DFT results

At the CHGNet 0.3.0 (machine-learned potential) level, orthorhombic Nb2LiO5 [Pnma] shows a volume of 14.0 Å^3/atom.
At the RPBE level, rhombohedral Al3In2P2As3 [R3m] (-1.5% (11-20) biaxial strain) shows a volume of 25.0 Å^3/atom.